formula & space group & system & theory & remark & E_form [eV] \\
\hline
Ag₁₄AuBi & #38 & Oᵢ (q = 0) defect, 32-atom host supercell, chemical potentials taken from the elemental phases & hybrid DFT (HSE06) & doubtful: it includes the strain energy of another functional's geometry & 0.76 \\